Crystal	Symmetry	Case	Theory	Result
Ni₂BaSi	-	(100)-oriented film, about 10 Å thick, with La for the outermost Ba	HISS+SOC	mean density of states in a window of roughly ±0.2 eV centred on EF 0.492 states/eV per atom
monoclinic Al₂Zn₃Pd₂	C2/m	-	BLYP	mean density of states in a window of roughly ±0.2 eV centred on EF 0.193 states/eV per atom
tetragonal CuPd₂Sc	I4/mmm	(100)-oriented surface, 4.0 Å film	BEEF-vdW	mean density of states in a window of roughly ±0.2 eV centred on EF 0.646 states/eV per atom
tetragonal NiCo₂	I4/mmm	-	AM05	mean density of states in a window of roughly ±0.2 eV centred on EF 1.116 states/eV per atom; mean Fermi speed 3.033 10⁵ m/s; near-EF spin polarization -71.36 %; maximum local spin moment 1.577 Bohr magnetons
trigonal NiMnSe₂	P3̄m1	(101̄0)-oriented surface, 12.6 Å film	DFT (LDA)	mean density of states in a window of roughly ±0.2 eV centred on EF 0.541 states/eV per atom; near-EF spin polarization 27.38 %; maximum local spin moment 3.762 Bohr magnetons
trigonal Co₃RhIr₂	P3m1	(112̄0)-oriented surface, 7.9 Å film	DFT (PBEsol)	mean density of states in a window of roughly ±0.2 eV centred on EF 1.301 states/eV per atom; near-EF spin polarization -24.04 %; maximum local spin moment 1.906 Bohr magnetons
Hf4MnRh3	P4/mmm	(110) surface, 4.5 Å film	HISS	mean density of states in a window of roughly ±0.2 eV centred on EF 0.394 states/eV per atom; near-EF spin polarization -17.38 %; maximum local spin moment 3.808 Bohr magnetons
orthorhombic BiIn₅Mg₂	Pbam	(100)-oriented surface, 10.2 Å film	DFT (PBEsol)	mean density of states in a window of roughly ±0.2 eV centred on EF 0.399 states/eV per atom
ScY₂Mg	-	(110)-oriented film, about 7 Å thick, with Cd for the outermost Mg	DFT (PBEsol)	mean density of states in a window of roughly ±0.2 eV centred on EF 1.735 states/eV per atom
cubic GaCoRuTa	F4̄3m	-	HISS	mean density of states in a window of roughly ±0.2 eV centred on EF 0.232 states/eV per atom; near-EF spin polarization 100 %; maximum local spin moment 1.575 Bohr magnetons
orthorhombic Ni₂W	Immm	(110)-oriented surface, 10.6 Å film	HISS	mean density of states in a window of roughly ±0.2 eV centred on EF 0.420 states/eV per atom
tetragonal Zn₂CuY₃	P4/mmm	(101)-oriented surface, 13.2 Å film	r2SCAN+D3(BJ)-ATM	mean density of states in a window of roughly ±0.2 eV centred on EF 0.806 states/eV per atom
cubic SnInZn	F4̄3m	(110)-oriented surface, 18.6 Å film	DFT (r2SCAN)	mean density of states in a window of roughly ±0.2 eV centred on EF 0.441 states/eV per atom
Ca2Ag	I4/mcm	(100) surface, 14.8 Å film	HSEsol+SOC	mean density of states in a window of roughly ±0.2 eV centred on EF 0.666 states/eV per atom
rhombohedral Bi₂AuPd₃Sb₆	R3̄	(0001)-oriented surface, 3.7 Å film	DFT (r2SCAN)	mean density of states in a window of roughly ±0.2 eV centred on EF 0.348 states/eV per atom
ScNb2B6	P6/mmm	(10-10) surface, 18.6 Å film	DFT (r2SCAN)	mean density of states in a window of roughly ±0.2 eV centred on EF 0.206 states/eV per atom